At the DFT-LDA level, tetragonal Ta₅Hg (P4/mmm) shows an average volume per atom of 17.7 A^3/atom.